DFT results

hybrid DFT (HSE06) run on CaAlNi₄ in F4̄3m, No. 216 finished: bulk elastic modulus = 128 GPa
AM05 run on LiSr₂AgO₄ in P4/mmm, No. 123 finished: lowest zone-center optical phonon frequency (negative if imaginary) = 106.4 cm^-1
DFT (PBEsol) run on BaZn₂Pb₃S₆ in C2/m, No. 12 finished: lowest zone-center optical phonon frequency (negative if imaginary) = -117.5 cm^-1
DFT (r2SCAN) run on Mg4GeS5 in I4 finished: calculated band gap Eg = 1.88 eV